First-principles data

the (10-11) Mo3N2 surface (R-3c) (4.2 Å slab) was studied in DFT-r2SCAN, where its electronic density of states near the Fermi level (within about 0.2 eV) equals 0.545 states/eV per atom.
Within DFT-PBEsol, Ga2NiRuLa (P4/nmm) is found to have an E_form of -0.49 eV atom⁻¹.
Se substituting for Te in SnTe2 (C2/m) (1 in 16) was studied in DFT-HSE06 (remark: doubtful: it includes the strain energy of another functional's geometry), where its ΔE_sub equals -0.16 eV.
the (1 0 0) Cd2KF5 surface (Immm) (8.7 Å slab) was studied in r2SCAN+D3(BJ)-ATM, where its electron affinity χ equals 3.26 eV.